First-principles data

r²SCAN run on AlMgGa2Zn4 [C2/m, no. 12], 2 + 2 superlattice (remark: doubtful: the k-mesh, or the interpolation on it, may be too coarse) finished: mean distance from Mg to its 12 nearest neighbours = 2.860 Å